Simulation summary

r2SCAN meta-GGA run on LaLuAl2O6 in Pmc21 finished: magnetic moment per atom = 0.0 μ_B/atom
r2SCAN meta-GGA run on YAlGe in P-6m2, #187 finished: magnetic moment per atom = 0.0 μ_B/atom
r2SCAN meta-GGA run on LaHgO2F in Pnma, #62 finished: magnetic moment per atom = 0.0 μ_B/atom
r2SCAN meta-GGA run on ZnIn3 in R-3m finished: magnetic moment per atom = 0.0 μ_B/atom